Simulation summary

Within PBE0-D3(BJ)/SMD//B3LYP-D4 with 12 explicit outer waters, the formation of the neutral complex [Cu(S2O3)(H2O)3] from [Cu(H2O)6]²⁺ and S2O3²⁻ with release of 3 H2O in aqueous solution (ligand, in any protonation state: thiosulfate) (remark: the same calculation in ωB97M-V/SMD missed its lab check; the method's mean absolute error on like measurements is 2.2 log units) is found to have a log10 of the binding constant at 25 °C of 12.6.

Within ωB97M-V/C-PCM//B3LYP-D4 with no outer waters, [Fe(H2O)6]³⁺(aq) + C3H5O3⁻(aq) ⇌ [Fe(C3H5O3)(H2O)4]²⁺(aq) + 2 H2O (ligand, in any protonation state: L-lactate) (remark: the same calculation in ωB97M-V/SMD missed its lab check) is found to have a log10 of the binding constant at 25 °C of 24.1.

the aqueous equilibrium [Ce(C2H4NO2)(H2O)7]²⁺ + C2H4NO2⁻ ⇌ [Ce(C2H4NO2)2(H2O)5]⁺ + 2 H2O (ligand, in any protonation state: glycinate) was studied in ωB97M-V/SMD//B3LYP-D4 with no outer waters (remark: this method missed its lab check; the method's mean absolute error on like measurements is 8.1 log units), where its log10 of the binding constant at 25 °C equals 8.0 and its standard Gibbs energy of reaction at 25 °C equals -45.8 kJ/mol.

Within ωB97M-V/SMD//B3LYP-D4 with 12 explicit outer waters, the aqueous equilibrium [TaF6]⁻ + F⁻ ⇌ [TaF7]²⁻ (remark: this method missed its lab check; the method's mean absolute error on like measurements is 1.8 log units) is found to have a log10 of the binding constant at 25 °C of 3.0 and a standard Gibbs energy of reaction at 25 °C of -17.4 kJ/mol.